crystal & case & functional & remark & result \\
\hline
amorphous In-Ga-Zn oxide (In:Ga:Zn = 3:2:1) & O atom (bonded to 1 In, 2 Ga and 1 Zn at 1.85 to 2.32 Å), defect-free, quenched sample 7 & LAK on r²SCAN geometries & such values missed their lab check; a learned potential made the glass & nuclear quadrupole coupling constant C_Q of ¹⁷O 3.05 MHz \\
amorphous In-Ga oxide (In:Ga = 2:1) & O atom (bonded to 3 In and 1 Ga; to 4 In and 1 Ga without the defect; 3.13 Å from the defect) at interstitial H (charge -1; as H on metal; nearest metals In at 1.8 Å, In at 1.9 Å, In at 2.9 Å, In at 3.0 Å and Ga at 3.7 Å) & r2SCAN meta-GGA & such values missed their lab check; a learned potential made the glass; usually not the lowest form at this charge & nuclear quadrupole coupling constant C_Q of ¹⁷O 1.96 MHz; asymmetry ηQ of the quadrupole coupling tensor 0.80 \\
amorphous Ga-Zn mixed oxide with a molar Ga-to-Zn ratio of 2:1 & O atom (bonded to 2 Ga and 1 Zn at 1.80 to 1.99 Å), undefected host, quenched structure no. 6 & r²SCAN with semicore states & such values missed their lab check; a learned potential made the glass & nuclear quadrupole coupling constant C_Q of ¹⁷O 4.66 MHz \\
amorphous In-Zn oxide (In:Zn = 2:1) & O atom (bonded to 4 In; 3.86 Å from the defect) at interstitial H (charge -1; as a hydroxyl; nearest metals Zn at 2.4 Å, In at 2.6 Å, In at 2.7 Å, Zn at 2.8 Å and In at 2.9 Å) & LAK on r²SCAN geometries & such values missed their lab check; a learned potential made the glass; it may ionize in a larger cell; metals trap two of the electrons, and in HSE06 such forms are almost never as stable as charge +1; includes a lasting rearrangement of the glass & nuclear quadrupole coupling constant C_Q of ¹⁷O -2.64 MHz \\
amorphous Ga2O3 & O atom (bonded to 3 Ga at 1.83 to 1.90 Å), undefected host, quenched structure no. 6 & r²SCAN with semicore states & such values missed their lab check; a learned potential made the glass & nuclear quadrupole coupling constant C_Q of ¹⁷O 4.97 MHz \\
amorphous In-Ga-Zn oxide (In:Ga:Zn = 1:4:1) & O atom (bonded to 3 Ga; 3.92 Å from the defect) at interstitial H (charge +1; as a hydroxyl; nearest metals Ga at 2.4 Å, Zn at 2.5 Å, Ga at 3.1 Å, Ga at 3.2 Å and Ga at 3.3 Å) & LAK on r²SCAN geometries & such values missed their lab check; a learned potential made the glass; includes a lasting rearrangement of the glass & nuclear quadrupole coupling constant C_Q of ¹⁷O 5.93 MHz \\
amorphous Ga-Zn mixed oxide with a molar Ga-to-Zn ratio of 5:1 & O atom (bonded to 3 Ga; 3.04 Å from the defect) at interstitial H (charge -1; as H on metal; nearest metals Zn at 1.7 Å, Ga at 1.7 Å, Ga at 2.6 Å, Ga at 2.6 Å and Ga at 3.3 Å) & r2SCAN meta-GGA & such values missed their lab check; a learned potential made the glass; usually not the lowest form at this charge & nuclear quadrupole coupling constant C_Q of ¹⁷O 6.08 MHz; asymmetry ηQ of the quadrupole coupling tensor 0.22 \\
amorphous In-Ga oxide (In:Ga = 1:1) & O atom (bonded to 2 In and 2 Ga; to 1 In and 2 Ga without the defect; 2.81 Å from the defect) at an O vacancy (charge +2; the missing O was bonded to 1 In and 2 Ga; nearest metals Ga at 1.8 Å, Ga at 2.3 Å, In at 2.5 Å, In at 3.1 Å and In at 3.4 Å) & HSE06 on r²SCAN geometries & such values missed their lab check; a learned potential made the glass & nuclear quadrupole coupling constant C_Q of ¹⁷O -2.43 MHz \\